Computed values

We ran HSE06@PBE on SnSiO4 (C2) (-3% biaxial strain in the (001) plane) and found that its calculated energy band gap is 4.63 eV.

When unstrained NaNbS2 (P63/mmc) is measured, a = 3.336, c = 14.52 Å. When the sodium niobium sulfide NaNbS2 (P63/mmc) ((0001) biaxial strain, ε = -0.75%) is calculated with PBE, the a is 3.397 angstrom, the lattice parameter c is 14.23 angstrom, the calculated density is 4.204 g/cm^3, the average nearest-neighbor distance ⟨d_NN⟩ is 2.579 angstrom, the minimum distance from Na to its nearest neighbors is 2.801 angstrom and the d_max from Na to its first coordination shell is 2.801 angstrom.

When HgZnSeTe (P2) ((001) biaxial strain, ε = +3%) is calculated with PBEsol, the energy difference ΔE with respect to the unstrained lattice is 8.248 meV/atom and the average in-plane stress (tensile positive) is 1.743 GPa.

We ran PBE+SOC on TiPdSi (F-43m) and found that its polycrystalline shear modulus in the Voigt-Reuss-Hill approximation is 56.62 GPa, its isotropic Young's modulus in the Voigt–Reuss–Hill (VRH) scheme is 150.3 GPa, its c11 is 190.5 GPa, its c12 is 122.8 GPa and its c44 is 79.87 GPa.

We ran PET-OMat-S (machine-learned potential) on Mg2AsI (R3m) and found that its c44 is 3.81 GPa, its Poisson's ratio (Voigt–Reuss–Hill average) is 0.311, its polycrystalline P-wave velocity is 3.017 km/s, its shear sound speed (polycrystalline) is 1.579 km/s and its elastic Debye temperature θ_D is 163.9 K.

We ran PBE+D3(BJ) on Al3PAs2 (P3m1) and found that its mean atomic volume is 21.9 Å³ per atom.

When Au7Cu intermetallic (C2/m) ((100) biaxial strain, ε = +2%) is calculated with PBEsol (remark: doubtful), the energy difference ΔE with respect to the unstrained lattice is 6.693 meV/atom.

We ran r2SCAN+D3(BJ)-ATM on LiHgB2C2 (P-3m1) (under 8 GPa) and found that its mean atomic volume is 9.6 Å³ per atom.

When Al2NP (P3m1) is calculated with PET-OMat-S (machine-learned potential), the ΔE_f is -0.71 eV/atom.

When NiCu intermetallic (Pmmn) (+1.5% (001) biaxial strain, out-of-plane dimension fixed) is calculated with MACE-MPA-0 (machine-learned potential), the energy difference ΔE with respect to the unstrained lattice is 5.398 meV/atom and the average in-plane stress (tensile positive) is 4.864 GPa.

When ordered Mg0.5Cd0.5Te (I-42d) (+3% uniaxial deformation along [001], cell otherwise fixed) is calculated with PBEsol, the lowest optical phonon frequency at Γ (imaginary shown as negative) is 42.51 1/cm, the mean clamped-ion dielectric constant is 6.960 and the zero-frequency electronic refractive index (directional average) is 2.638.

We ran PET-OMAD-S (machine-learned potential) on ordered MoS1.5Te0.5 (P-6m2) (ordered P3m1 structure with 12% unlike-atom pairs) (remark: doubtful: it includes the strain energy of another functional's geometry) and found that its ΔE_f is -0.74 eV/atom.

We ran PBEsol on the magnesium cadmium zinc selenide Mg3Cd2ZnSe6 (P1) (ordered Cm structure with 40% unlike-atom pairs) and found that its a is 4.199 angstrom, its unit-cell parameter b is 8.041 angstrom, its lattice parameter c is 9.990 angstrom, its calculated density is 4.424 g/cm^3 and its average nearest-neighbor distance ⟨d_NN⟩ is 2.537 angstrom.

We ran rev-vdW-DF2 on Sn4SSe3 (Pm) (+1% uniaxial strain along [001]) and found that its effective mass of electrons is 0.16 m_0.

When Ga2AlPAs2 (Imm2) (+1% biaxial strain in the (001) plane) is calculated with mBJ, the hole eff. mass (directional harmonic avg.) is 0.248 m_0.

We ran optB88-vdW on ordered Mo0.25W0.75 (Fm-3m) ((001) biaxial strain, ε = -2%) and found that its energy difference ΔE with respect to the unstrained lattice is 23.20 meV/atom and its average in-plane stress (tensile positive) is -11.96 GPa.